Simulation summary

Compound & Symmetry & Case & Functional & Remark & Result \\
\hline
the 180° domain wall on (100) in tetragonal Pb0.667Sr0.333TiO3 & - & one random arrangement of 180 sites & LDA on r2SCAN+rVV10 geometries & not checked against measurements; its three steps pass no Sr; may not be converged with the cell's length & mean energy barrier for one-step propagation of a planar domain wall 35 mJ/m² \\
beryllium-doped HfO$_2$, monoclinic P21/c polymorph, 3.12% cation-site substitution, 1.56% of O sites vacant as compensation & - & clamped to the polar phase's (111) plane at +2% biaxial strain, in its own lowest orientation, one quasi-random Hf31BeO63 cell & HSE06 on r2SCAN+rVV10 geometries & not checked against measurements & HOMO energy relative to the polar Pca2_1 film, anion-aligned -0.10 eV; CBO with respect to the polar Pca21 film, aligned at the anions -0.49 eV \\
AlSb & F-43m & interstitial Cu, charge +1, no free-carrier scattering, 1e20 defects/cm³ & r2SCAN + T-matrix and Boltzmann transport & this method missed its lab check on dopants that give free carriers; the defect's scattering is probably a little low & lattice thermal conductivity κ$_L$ at 300 K with the defect modeled as a massless force-constant perturbation 37.4 W/(m K) \\
amorphous MgAl2O4 & - & one H2 molecule & PBE0-D3(BJ) on r2SCAN+rVV10 geometries & not checked against measurements; a learned potential made the glass & E(host + gas) − E(host) − E(free gas) at the most stable site (median of 5 cells) 0.07 eV \\
reaction H$_2$* + Br* → HBr* + H* on Mo/Si-terminated tetragonal MoSi$_2$(110) & - & - & RPBE//rev-vdW-DF2 & the top lies below the separated reactants or products & activation energy relative to the separately adsorbed reactants 1.38 eV \\
amorphous 2:3:1 indium-gallium-zinc oxide & - & O atom (bonded to 2 In and 1 Ga; 3.47 Å from the defect) at an O vacancy holding one H (charge +1; as H on metal; the missing O was bonded to 2 In and 2 Ga; nearest metals Ga at 1.9 Å, Ga at 2.2 Å, In at 2.4 Å, In at 2.4 Å and Zn at 3.5 Å) & HSE06 on r2SCAN geometries & such values missed their lab check; a learned potential made the glass & ¹⁷O C_Q 6.50 MHz \\
reaction Ti(CH2)* → Ti* + CH2* on Si/Ti-terminated C54-TiSi2(131) (axes a < b < c) & - & - & RPBE//rev-vdW-DF2 & this method puts whole depositions too far uphill & ΔE$_{rxn}$ (species adsorbed separately) -0.06 eV \\
gas-phase oxidative addition Rh(acac) + Cl2 → Rh(acac)Cl2 & - & acac: acetylacetonate & r2SCAN-D4//ωB97X-D3(BJ) & the same calculation in ωB97M-V missed its lab check on transition metals' reaction enthalpies; a ground state's spin is unsure & enthalpy change of the reaction at 298 K -397.9 kJ/mol \\
AlN (aluminum nitride) & - & scandium–vacancy defect pair (ScAl–VAl), in its lowest form at each charge & DFT-r2SCAN & not checked against measurements & (−/2−) charge transition level above the VBM 1.94 eV; pressure coefficient of the (-1/-2) charge transition level with respect to the valence band edge 9 meV/GPa; pressure coefficient of E$_C$ − ε(-1/-2) 34 meV/GPa \\
α-calcium fluoride & - & interstitial titanium (Ti$_\text{i}$), in the lowest form on its migration path & DFT-HSE06 & not checked against measurements & charge-state +2 relaxation volume, Fermi level pinned to the valence band edge 17.1 Å^3; charge-state +2 relaxation volume, Fermi level pinned to the conduction band edge 41.5 Å^3 \\
ZrO$_2$ in the polar orthorhombic phase (space group Pca2_1, No. 29) with uncompensated V_O on 3.12% of O sites & - & clamped to the polar phase's (001) plane at 0% biaxial strain, in its own lowest orientation, Zr32O62 cell & DFT-r2SCAN & not checked against measurements & relative energy with respect to the ferroelectric Pca2_1 film 0.0 meV per formula unit \\
gaseous Y(NH2)(NEtMe)2 & - & name: amidobis(ethylmethylamido)yttrium & ωB97M-V without VV10//ωB97X-D3(BJ) & - & magnitude of the dipole moment 0.34 D \\
clean Ta(110) surface & - & surface Ta atom (bonded to H and 10 Ta, and to P of the adsorbate; 0.1 Å above the adsorbate-free surface's top heavy atom; Ta-Ta 2.78 to 3.55 Å, Ta-adsorbate P 2.43 Å; one of 2 alike) beside reacted PH3 (split into P (on Ta) and 3 × H (on Ta)), coverage 0.81 per nm² & r2SCAN+rVV10 & other products may be lower & length of the Ta–H bond 2.05 Å \\
gaseous RhCp(CO)(PMe3) & - & name: carbonyl(cyclopentadienyl)(trimethylphosphine)rhodium & binary-encounter-Bethe (BEB) theory on G0W0 levels//ωB97X-D3(BJ) & not checked against measurements & 50 eV total electron ionisation (EI) cross-section 35.1 Å²; 70 eV total electron ionisation (EI) cross-section 36.7 Å²; 100 eV total electron ionisation (EI) cross-section 35.6 Å²; 200 eV total electron ionisation (EI) cross-section 28.1 Å²; 500 eV total electron ionisation (EI) cross-section 16.5 Å²; 1000 eV total electron ionisation (EI) cross-section 10.0 Å² \\
monoclinic gallium(III) oxide & - & beryllium incorporated on the gallium sublattice (BeGa), charge 0, spin 1/2, on the Ga site with 4 O at a mean 1.84 Å, about Cs symmetry, nucleus: Ga with 6 O at 1.94 to 2.09 Å, 4.19 Å from the atom with the most spin, mean of 2 alike & r2SCAN on HSE06 geometries & - & ⁶⁹Ga nuclear quadrupole coupling eQV_zz/h 9.01 MHz; site spin magnetisation (Voronoi-cell integration) 0.000 electrons \\
Sc-doped antipolar orthorhombic Pbca HfO$_2$ with 6.25% Sc on the cation sites and 1.56% charge-compensating O vacancies on the O sites & - & clamped to the polar phase's (111) plane at 0% biaxial strain, in its own lowest orientation, one quasi-random Hf30Sc2O63 cell & DFT (LDA) & not checked against measurements & computed energy gap (counting any defect levels) 3.53 eV \\